DFT results

m-hafnium oxide, Hf-site Fe (Fe_{Hf}), charge +2, spin 3, about C1 symmetry, nucleus: O with 1 Fe at 1.95 Å and 3 Hf at 2.24 to 2.64 Å, 1.95 Å from the atom with the most spin; r²SCAN on HSE06 geometries (remark: a lower, rearranged state exists); ¹⁷O nuclear quadrupole coupling e²Qq/h -3.07 MHz; local spin population from Voronoi analysis 0.167 electrons
quartz (silica) (space group #154), Si-site Zr (Zr_{Si}), charge -1, spin 1/2, about C2 symmetry, nucleus: O with 1 Si at 1.58 Å and 1 Zr at 2.02 Å, 2.02 Å from the atom with the most spin, mean of 2 alike; r²SCAN on HSE06 geometries (remark: a lower, rearranged state exists); ¹⁷O nuclear quadrupole coupling e²Qq/h -2.36 MHz; local spin population from Voronoi analysis 0.048 electrons